RPBE gives niobium nitride in No. 225 a density of states within about 0.2 eV of the Fermi energy of 0.516 states/eV per atom.
MACE-MPA-0 (machine-learned potential) predicts that Pb₃S₂Se in No. 164 has a lowest zone-centre optic mode frequency (negative when imaginary) of 27.22 cm-1.
PBE+D2 gives InGaN2 in P3m1 (remark: doubtful: it includes the strain energy of another functional's geometry) a formation enthalpy of -0.2 eV per atom.
DFT-PBEsol predicts that CoNi in R-3m has a density of 9.437 g/cm^3, a nearest-neighbor distance averaged over all atoms of 2.439 Å, a length of lattice vector a of 2.439 Å, a lattice parameter c of 12.05 Å and a shortest interatomic distance involving Ni of 2.439 Å.
DFT (LDA) gives a freestanding sheet of Bi₂Se₂Te (biaxial in-plane strain ε = -0.8%) an energy difference ΔE with respect to the unstrained lattice of 1.048 meV atom⁻¹ and an average in-plane stress (tensile positive) of -0.672 N/m.
DFT-PBE gives NbMoV₂O₈ in No. 47 a density of states within about 0.4 eV of the Fermi energy of 0.510 states/eV per atom, a spin polarisation of the electronic states near the Fermi level of 61.85 % and a maximum atom-resolved spin moment of 1.531 μB.
RPBE gives ordered SrZr₀.₅Ti₀.₅O₃ in No. 225 (remark: doubtful: it includes the strain energy of another functional's geometry) a formation enthalpy of -3.0 eV per atom.
optB88-vdW predicts that AlB₇N₆As₂ in No. 6 has a volume per atom of 13 Å^3/atom.
PBE+D3(BJ) gives HfSSe in No. 156 (+1.5% (0001) biaxial strain) an energy difference ΔE with respect to the unstrained lattice of 4.137 meV atom⁻¹ and a mean in-plane normal stress in the tension-positive convention of 2.190 GPa.
DFT-PBEsol predicts that HfGeSi₂O₈ in No. 44 (+2% (001) biaxial strain) has a length of lattice vector a of 6.290 Å, a b-axis lattice constant of 6.523 Å, a lattice parameter c of 5.743 Å, a density of 6.135 g/cm^3, a nearest-neighbor distance averaged over all atoms of 1.817 Å and a shortest Si–neighbor distance in the first coordination shell of 1.755 Å.
PET-OMat-S (machine-learned potential) predicts that GaAl₂N₃ in No. 8 (Cm-ordered, unlike-pair fraction 39%) has a formation enthalpy of -1.1 eV per atom.
GW (G0W0@LDA) predicts that wurtzite Si₀.₅Ge₀.₅ in No. 186 has a calculated min. direct gap of 0.823 eV.
SevenNet-l3i5 (machine-learned potential) gives SiCO₄ in No. 5 (pressure: 2.5 GPa) a volume per atom of 13 Å^3/atom.
TPSS predicts that Zn3Ga2O6 in R3m has an effective mass of electrons of 0.17 m₀.
PBE0@PBE gives ordered Pb₂ZnSe₀.₅Te₂.₅ in No. 6 (ε_[100] = -0.5%, uniaxial) a calculated E_g of 1.6 eV.
SCAN predicts that tungsten trisulfide in No. 191 has a density of states within about 0.4 eV of the Fermi energy of 0.497 states/eV per atom.